Formula  Case  Theory  Result
Cu in place of one Si atom in the top plane of the Si-terminated CoSi2(111) surface  -  rev-vdW-DF2  signed vertical distance of Cu above the clean slab's top atoms 0.04 Å; off-center displacement of Cu 0.04 Å; minimum Cu–Co interatomic distance 2.35 Å; minimum Cu–Si interatomic distance 2.64 Å; Bader charge on Cu 0.06 e; largest host-lattice atomic displacement u_max 0.07 Å
Pd(100) slab with a single Cu-for-Pd substitution at 1.9 Å depth  -  rev-vdW-DF2  signed vertical distance of Cu above the clean slab's top atoms -1.94 Å; off-center displacement of Cu 0.01 Å; minimum Cu–Pd interatomic distance 2.71 Å; Bader charge on Cu 0.30 e; largest host-lattice atomic displacement u_max 0.05 Å
Cu in place of one Si atom 0.4 Å below the Si-terminated NbSi2(10-12) surface  -  rev-vdW-DF2  signed vertical distance of Cu above the clean slab's top atoms -0.33 Å; off-center displacement of Cu 0.14 Å; minimum Cu–Si interatomic distance 2.50 Å; minimum Cu–Nb interatomic distance 2.67 Å; Bader charge on Cu -0.29 e; largest host-lattice atomic displacement u_max 0.07 Å
Cu in place of one Si atom 5.1 Å below the Si-terminated PtSi(011) surface  axes b < a < c  rev-vdW-DF2  signed vertical distance of Cu above the clean slab's top atoms -5.10 Å; off-center displacement of Cu 0.06 Å; minimum Cu–Pt interatomic distance 2.55 Å; minimum Cu–Si interatomic distance 2.74 Å; Bader charge on Cu 0.21 e; largest host-lattice atomic displacement u_max 0.20 Å
Cu replacing one Si atom at a depth of 3.1 Å in Ni-terminated δ-Ni₂Si(100)  crystal axes b, a, c in order of increasing length  rev-vdW-DF2  signed vertical distance of Cu above the clean slab's top atoms -3.09 Å; off-center displacement of Cu 0.04 Å; minimum Cu–Ni interatomic distance 2.35 Å; Bader charge on Cu -0.01 e; largest host-lattice atomic displacement u_max 0.14 Å
substitutional Cu at a top-layer Al site of the Al-terminated γ-TiAl(110) surface  indices given with respect to the four-atom unit cell  rev-vdW-DF2  signed vertical distance of Cu above the clean slab's top atoms -0.17 Å; off-center displacement of Cu 0.17 Å; minimum Cu–Al interatomic distance 2.58 Å; minimum Cu–Ti interatomic distance 2.73 Å; Bader charge on Cu -0.86 e; largest host-lattice atomic displacement u_max 0.05 Å
Cu_Co in CoSi(100) (Co/Si-terminated, site depth 0.1 Å)  -  rev-vdW-DF2  signed vertical distance of Cu above the clean slab's top atoms 0.06 Å; off-center displacement of Cu 0.13 Å; minimum Cu–Si interatomic distance 2.33 Å; minimum Cu–Co interatomic distance 2.64 Å; Bader charge on Cu -0.15 e; largest host-lattice atomic displacement u_max 0.11 Å